First-principles data

CuInSb (No. 156) (with the lattice vectors of AuInSb) was studied in HSE06 hybrid DFT, where its calculated band gap equals 0.00 eV.
Within HSE12s, NbTi₂RuN₄ (No. 156) is found to have a calculated band gap of 0.00 eV.